| compound | space group | theory | result |
|---|---|---|---|
| SnCuPt4Ba2 | I-42m, #121 | r²SCAN | volume 23 Å³ per atom |
| CsLi2TaS4 | I-42m | r²SCAN | energy of formation -1.4 eV per atom |
| ScAuS2 | R-3m, #166 | GGA-PBE | energy of formation -1.2 eV per atom |
| SnY2CaTe2 | P-3m1, #164 | r²SCAN | net moment 0.0 μB per atom |